DFT results

At the r2SCAN level, CoNb2OsSn2 (space group I-42d, no. 122) shows a formation energy from the elements of -0.17 eV per atom.

At the r2SCAN level, r-BN (space group R3m) shows a formation energy from the elements of -1.38 eV per atom. As measured, it has a formation enthalpy of -247.6 kJ/mol, or -1.283 eV/atom (r-BN (rhombohedral), 298 K, derived from measured w-BN to r-BN transformation enthalpy, transformation enthalpy calorimetry).